DFT results

r2SCAN predicts that RbYPt4 in R-3m has a net moment of 0.0 μB/atom. r2SCAN+rVV10 predicts that Na2ZrSe2 in P-3m1 has a net moment of 0.0 μB/atom. r2SCAN+rVV10 gives Na₃LiP₂O₇ in C222₁, orthorhombic a net moment of 0.0 μB/atom. r2SCAN gives LaIr₃O₆ in C2/m, monoclinic a net moment of 0.0 μB/atom. r2SCAN predicts that Ti8Ge3N6 in P-6m2 has a net moment of 0.0 μB/atom. r2SCAN gives Ba₂Ag₅Ga₃ in P-4m2, tetragonal a net moment of 0.0 μB/atom. r2SCAN+rVV10 predicts that Cs2Th3Ir7Si7 in Amm2 has a net moment of 0.0 μB/atom. r2SCAN gives WCo₂Ru in Cmcm, orthorhombic a net moment of 0.0 μB/atom. r2SCAN predicts that TiSi₁₅C₁₆ in P3m1, trigonal has a net moment of 0.0 μB/atom. r2SCAN predicts that Co₆GaB₂ in Immm, orthorhombic has a net moment of 0.8 μB/atom. revTPSS gives NbZnGa₂ in I4/mmm, tetragonal a net moment of 0.0 μB/atom. r2SCAN gives NaNb6O5(BO3)2 in P-3m1 a net moment of 0.0 μB/atom. r2SCAN gives Cd₅Be₂O₇ in C2, monoclinic a net moment of 0.0 μB/atom. r2SCAN+U+rVV10 predicts that CaCu₂O₄ in I4₁/a, tetragonal has a net moment of 0.0 μB/atom. HSE06 predicts that Y₄(P₂Se₆)₃ in P321, trigonal has a net moment of 0.0 μB/atom. r2SCAN gives NiPt₃ in R-3m, rhombohedral a net moment of 0.0 μB/atom.